[DFT-r2SCAN] BaGe₃ [P6₃/mmc]: bulk modulus = 36 GPa